Q: What does r2SCAN give for Tb3Au5Zn6 in Immm (remark: 4f moments left out)?
A: The net magnetic moment is 0.00 μB/atom.

Q: What does r2SCAN+U give for ZnMoO2 in P4_2/mmc?
A: The shear modulus is 37 GPa and the Young's modulus is 101 GPa.

Q: What does r2SCANh give for ZnAlON in I4_1md?
A: The electronic permittivity is 4.56, the lowest optical vibration at Γ is 156 cm⁻¹ and the highest vibration at Γ, with the longitudinal shift is 790 cm⁻¹.

Task: estimate the r2SCAN+rVV10 result for Ag6Nb7S13F in P63.
Answer: volume 19.3 Å³/atom